Calculated properties

Within r2SCAN meta-GGA, As3 Cu1 Mn3 Sr1 in No. 25 is found to have a density of 5.59 g/cm³, a cohesive energy of 3.62 eV/atom and a states at Fermi level of 0.103 per eV per atom.
Within r2SCAN meta-GGA, Mn2 Mo1 O4 in No. 227 is found to have a calculated band gap of 0.80 eV.
Within DFT (PBE), B5 Be1 P3 in No. 111 is found to have a volume of 10.0 Å³/atom.
KCN in Pmmn was studied in r2SCAN meta-GGA, where its energy of formation equals -0.38 eV/atom. Experiment gives KCN (Fm-3m) a formation enthalpy of -112 kJ/mol (298 K).